Computed values

## BaCrO4 (I41/a), (001) surface, no spin
DFT-r2SCAN results
specific surface energy: 0.40 J m-2

## MgAlBO4 (Pnma), (121) surface
r²SCAN+rVV10 results
specific surface energy: 1.86 J m-2

## Cu6GaO8 (Immm)
r²SCAN+U+rVV10 results
ΔEf: -0.90 eV/atom

## brianite (Na2CaMg(PO4)2)
DFT-r2SCAN results
decomposition energy ΔEd (compound minus competing phases): -5 meV atom⁻¹